Simulation summary

gadolinium vanadate [I41/amd, no. 141] was studied in DFT (r2SCAN), where its average electron effective mass equals 1.09 m_0.
PbSiGe6C2 [Imm2] (1 + 1 superlattice) was studied in DFT (r2SCAN), where its mass per unit volume equals 6.409 g/cm3, its average nearest-neighbor distance equals 2.250 Å, its lattice constant a equals 3.193 Å, its unit cell dimension b equals 21.69 Å, its length of lattice vector c equals 5.201 Å and its mean bond length at the Si site for 4-fold coordination equals 2.779 Å.
NpAlGa [P6/mmm, no. 191] (1:1 superlattice) was studied in hybrid DFT (HSE06), where its net magnetic moment μ equals 1.5 μ_B/atom.
Within AM05, MnCu4ZnInGa [P4/mmm, no. 123] (1:1 superlattice) (remark: doubtful: it includes the strain energy of another functional's geometry) is found to have a formation energy per atom of 0.0 eV/atom.
Within WC, BaGaBi [P3m1, no. 156] (remark: doubtful: it includes the strain energy of another functional's geometry) is found to have a formation energy per atom of -0.6 eV/atom.
LaYCo2Bi4 [P4mm] (1 + 1 superlattice) was studied in MACE-MPA-0 (machine-learned potential), where its highest Γ-point phonon frequency of the simulation cell equals 157.5 cm^-1.
Within vdW-DF3-opt2, zinc-blende cobalt mononitride is found to have an electronic DOS in a window of about ±0.4 eV centered on the Fermi energy of 0.717 states/eV per atom.
RbAgCdSe2 [I-4m2, no. 119] was studied in MS-PBEl (remark: doubtful: it includes the strain energy of another functional's geometry), where its formation energy per atom equals -0.7 eV/atom.